Computed values

compound & space group & case & theory & remark & result \\
\hline
monoclinic ZrO2 & P21/c & Ru on Zr's site, charge +1, spin 3/2, about C1 symmetry, nucleus: Zr with 7 O at 2.05 to 2.33 Å, 3.37 Å from the atom with the most spin & PBEsol on HSE06 geometries & - & spin density integrated over the atom's Voronoi cell 0.009 electrons \\
polar orthorhombic hafnium dioxide & Pca21, orthorhombic & La–Y complex (La_{Hf}–Y_{Hf}), charge -1, spin 1/2, about C1 symmetry, nucleus: Hf with 7 O at 2.03 to 2.27 Å, 2.06 Å from the atom with the most spin & HSE06 hybrid DFT & this charge is never the stable one; the electron may be partly the host's own & spin density integrated over the atom's Voronoi cell -0.015 electrons; integrated s spin density inside the atomic PAW sphere -0.001 electrons; integrated p spin density inside the atomic PAW sphere -0.001 electrons; atomic d spin population ρd (PAW sphere) -0.015 electrons \\
zinc-blende carborundum & - & Cu substituting for Si, 3C polytype, charge +1, spin 1, about C3v symmetry, nucleus: Si with 4 C at 1.87 to 1.89 Å, 3.11 Å from the atom with the most spin, mean of 6 alike & r2SCAN on HSE06 geometries & - & spin density integrated over the atom's Voronoi cell 0.010 electrons \\
c-elemental silicon & - & Pt–S complex (Pt_{Si}–S_{Si}), charge +1, spin 1/2, about C1 symmetry, nucleus: Si with 4 Si at 2.35 to 2.37 Å, 3.86 Å from the atom with the most spin, mean of 2 alike & PBEsol on HSE06 geometries & - & spin density integrated over the atom's Voronoi cell 0.033 electrons \\
ordered Hf0.5Zr0.5O2 & Pc, monoclinic & Cr substituting for Hf, polar orthorhombic phase, Hf and Zr in alternate (001) planes, charge -2, spin 2, about C1 symmetry, nucleus: Hf with 7 O at 2.04 to 2.29 Å, 3.69 Å from the atom with the most spin & DD-PBE0 on HSE06 geometries & - & spin density integrated over the atom's Voronoi cell 0.005 electrons \\
hexagonal La2O3 & P-3m1 & Hf on La's site next to a vacancy of O, charge -2, spin 3/2, on the O site with 4 La at a mean 2.39 Å, about C3v symmetry, nucleus: La with 6 O at 2.39 to 2.97 Å, with the most spin, mean of 3 alike & HSE06 hybrid DFT & the ground state is unsure & spin density integrated over the atom's Voronoi cell 0.471 electrons; integrated s spin density inside the atomic PAW sphere 0.006 electrons; integrated p spin density inside the atomic PAW sphere 0.021 electrons; atomic d spin population ρd (PAW sphere) 0.172 electrons; atomic f spin population ρf (PAW sphere) 0.024 electrons \\